DFT results

a mean-field microkinetic model on rev-vdW-DF2 (worse than guessing on published processes) run on thermal ALD of NbSi2 on Si-terminated NbSi2(10-12) from NbCl5, then SiH2Cl2, doses: 10 Pa for 2 s then 100 Pa for 10 s, with 5 s purges (remark: this model missed its lab check; some by-products' volatility is assumed; saturation is unsure, as dense layers rebuild the surface; etching; that may be false, as this functional puts deposition too far uphill; the amount may depend on the film's assumed reach) finished: net Nb loading per cycle at T = 200 °C = -0.85 atoms/nm², net Si loading per cycle at T = 200 °C = -1.7 atoms/nm², net Nb loading per cycle at T = 300 °C = -5.0 atoms/nm², net Si loading per cycle at T = 300 °C = -10 atoms/nm², net Nb loading per cycle at T = 400 °C = -5.0 atoms/nm², net Si loading per cycle at T = 400 °C = -10 atoms/nm²